Calculated properties

harmonic transition-state theory on rev-vdW-DF2 predicts that c-[C(C)CHCHC(CC)CHCH]* + O* → c-[C(C)CCHC(CC)CHCH]* + OH* on Ru(0001) (remark: this method missed its lab check on barriers; the barrier may be too low, as DFT didn't follow the whole path) has a log10 of the forward rate constant in s⁻¹ (200 °C, per site at unit coverages) of -6.9, a log10 of the forward rate constant in s⁻¹ (300 °C, per site at unit coverages) of -3.3, a log10 of the forward rate constant in s⁻¹ (400 °C, per site at unit coverages) of -0.8 and a log10 of the backward rate constant in s⁻¹ (300 °C, per site at unit coverages) of 5.3.

DFT-HSE06 predicts that Ge on B's site in zinc-blende BP (F-43m) (charge +1) (remark: from a small supercell, whose images affect the defect strongly) has a distance from Ge to P (the 4 nearest P) of 2.20 Å and a stretching force constant between Ge and P (the 4 nearest P) of 15.4 eV/Å².

PBEsol with a finer k-mesh on r2SCAN+rVV10 geometries predicts that a shorted capacitor of polar (Pca21) Hf0.5Zr0.5O2 (001) between Mo(110) electrodes (8 cation planes thick, ordered alloy, bcc Mo strained to fit the film, abrupt single-domain model, polarization counted from cubic fluorite, with 1/2 O added for each outermost cation at its top interface, polarized away from the top interface) (remark: not checked against measurements; includes any change in the interface's reconstruction) has an energy change from the stoichiometric interface (relative to O2 at 0 K, uncorrected) of -4.00 eV per O added.

DFT-HSE06 predicts that a complex of a Zr-for-Si substitution and an O vacancy (Zr(Si)–V(O)) in quartz (silica) (P3_221) (charge -1, spin 1/2, about C1 symmetry, nucleus: Zr with 3 O at 1.98 to 2.01 Å, part of the defect and with the most spin) (remark: hardly checked against measurements for such a metal; much of the isotropic part may be the PAW potential's error; the isotropic part is numerically unsure by about 3 MHz; the orbital term is left out, and may be large; the isotropic part lacks core polarization) has an isotropic ⁹¹Zr hyperfine coupling a of 35.8 MHz.

DFT-PBEsol predicts that nitrogen at the Σ9 (221)[1-10] symmetric tilt grain boundary in fcc rhodium (one solute atom per 0.87 nm²) (remark: only its sign in r2SCAN was checked against measurements) has a Rice-Wang change in the work of separation per solute atom (negative if embrittling) (solute at its most stable site on either fracture surface) of -1.03 eV.

DFT-HSE06 predicts that Al at an interstitial site (Al(i)) in cubic yttrium oxide (remark: a lower state may be missing; a charge may not be stable; the host's gap may be too narrow; this method missed its lab check) has a transition level above valence band (+2/+1) of 4.75 eV, a transition level below conduction band (+2/+1) of 0.90 eV, a transition level above valence band (+1/0) of 4.78 eV and a transition level below conduction band (+1/0) of 0.87 eV.

transition-state theory on rev-vdW-DF2//r2SCAN+rVV10 predicts that the reaction [C5H7O2]* + Mo(C6H6)2 → [C5H7O2]Mo(C6H6)* + C6H6 at a full inhibitor layer of acetylacetone (enol) (bound by Hacac → C5H7O2* + ½ H2; 3.4 per nm²), less one molecule per cell, on pristine TiN(100) (1.78 nm² cell, gas at 10 Pa) (remark: not checked against measurements; from a constrained structure, not a true saddle; its electronic state is in doubt; the top may be a constrained point on the way into the layer; with estimated vibrations) has a Arrhenius activation energy of the reaction from the adsorbed state (250 °C) of 1.71 eV and a log10 of the rate constant of the reaction from the adsorbed state in s⁻¹ (250 °C) of -3.8.

optB88-vdW//rev-vdW-DF2 gives the reaction Al(CH3)3I* → Al(CH3)2I* + CH3* on Al-terminated Al3Ta(110) (remark: the same calculation in rev-vdW-DF2 missed its lab check; only an estimate, as no saddle converged) an activation barrier from the adsorbed reactant of 0.47 eV.

RPBE//rev-vdW-DF2 gives Pt2B (P6_3/mmc) (remark: not checked against measurements) a formation energy of -0.19 eV/atom.

RPBE//rev-vdW-DF2 predicts that the reaction Cu(iPr-amd)* + H* → Cu* + HiPr-amd* on Al-terminated θ-CuAl2(001) (HiPr-amd: N,N'-diisopropylacetamidine, iPr-amd: N,N'-diisopropylacetamidinate) (remark: the saddle is only one stage's, and another may be higher; DFT didn't follow the whole path) has an activation barrier from the separately adsorbed reactants of 1.48 eV.

DD-r2SCAN gives a Ni-for-Hf substitution (Ni(Hf)) in m-hafnium oxide (net spin 1 μB at charge -1 and 2 μB at charge -2) (remark: the spin is unsure; the host also self-traps holes; such barriers missed their lab check, and real ones can be far lower) a Marcus capture barrier (hole capture at charge -2) of 0.06 eV.

HSE06 (partly with r2SCAN force constants) + T-matrix and Boltzmann transport predicts that a vacancy on N's site in w-indium nitride (charge +3, no free-carrier scattering, averaged over directions) (remark: the same calculation in r2SCAN missed its lab check on dopants that give free carriers; the defect's scattering is probably a little low; a lower structure may have been missed; this charge state may not be the stable one) has a lattice thermal conductivity at 300 K (1e17 defects/cm³) of 132 W/(m K), a lattice thermal conductivity at 300 K (1e18 defects/cm³) of 126 W/(m K), a lattice thermal conductivity at 300 K (1e19 defects/cm³) of 97.8 W/(m K), a lattice thermal conductivity at 300 K (1e20 defects/cm³) of 43.9 W/(m K) and a lattice thermal conductivity at 300 K (1e21 defects/cm³) of 13.5 W/(m K).

ωB97M-V/SMD//B3LYP-D4 gives the aqueous cleavage of the Si-H bond of Si(SiH3)3-H (a cluster model of silicon) by HF2⁻ with NH4⁺ (3 further explicit waters, etchant at 1 mol/L, its parts already together, associative path) (remark: this method missed its lab check) a Gibbs energy barrier at 25 °C (largest rise from the reactants or any minimum reached first) of 88.8 kJ/mol and a log10 of the Eyring rate per bond in s⁻¹ (25 °C, 1 mol/L of preassociated etchant) of -2.8.

r2SCAN+rVV10 predicts that HfO2:Mg (Pca2₁, 3.12% cation-site substitution, 1.56% of O sites vacant for charge balance) ((111) film at +2% biaxial strain, one quasi-random Hf31MgO63 cell, uniform polarization reversal with the polar and spacer layers swapping roles) (remark: this method missed its lab check; another path to the same state is lower; real films switch at far lower fields) has an intrinsic coercive field from the path's steepest slope (forward) of 13.7 MV/cm and an intrinsic coercive field from the path's steepest slope (backward) of 11.9 MV/cm.

rev-vdW-DF2 gives CH4 adsorbed on the CH3-precovered Al-terminated RuAl(100) surface (7.4 CH3/nm²) (1.07 nm² cell) (remark: this method missed its lab check on clean surfaces) an adsorption energy (negative if bound) of -0.12 eV and a change in adsorption energy from the clean surface (positive if weaker) of 0.00 eV.

PBE0-D3(BJ)//ωB97X-D3(BJ) gives the gas-phase ion-pair formation e⁻ + AlH2(OMe) → AlH(OMe)⁺ + H⁻ + e⁻ (remark: not checked against measurements) a thermochemical threshold energy at 0 K of 9.74 eV.